We ran RPBE on r²SCAN geometries on P_Au at the unstable stacking fault along the 1/6[11-2] slip path on (111) in Au in Fm-3m, No. 225 (remark: not checked against measurements; a lower structure may be missing) and found that its E_seg at the site nearest the fault plane, negative for binding is -0.082 eV.